DFT results

With transition-state theory on optB88-vdW//r²SCAN+rVV10, we obtain for the reaction O-H* + Hf(NMe2)4 → O-Hf(NMe2)3* + HNMe2 (Hf(NMe2)4 = tetrakis(dimethylamido)hafnium) at a full inhibitor layer of butanethiol (bound by BuSH + OH* → C4H9S* + H2O; 2.7 per nm²) on amorphous TiO2 surface bearing 4.1 OH groups per nm² (cell footprint 1.46 nm², gas pressure set to 10 Pa) (remark: not checked against measurements; a lower path may exist; a surface atom is drawn up, over an unknown barrier; from a constrained structure, not a true saddle; one patch of a glass that a learned potential made; the top may be a constrained point on the way into the layer; with estimated vibrations) a log10 of the net rate per site in s⁻¹, ignoring competing reactions (150 °C) of -1.2, a log10 of the net rate per site in s⁻¹, ignoring competing reactions (250 °C) of 1.1 and a log10 of the net rate per site in s⁻¹, ignoring competing reactions (350 °C) of 0.2.
Calculations on the gas-phase dissociative ionization e⁻ + MeC≡CMe → CH3CC + CH3⁺ + 2 e⁻ (parent molecule: 2-butyne) with B2GP-PLYP-D3(BJ)//ωB97X-D3(BJ) (remark: this method's mean absolute error is over its lab check's limit) yield a thermochemical threshold energy at 0 K of 15.21 eV.